Simulation summary

Within r²SCAN+rVV10+SOC, Y5SbP4 [Immm] (+6.75% shear strain between [010] and [001]) is found to have a theoretical band gap of 0.00 eV.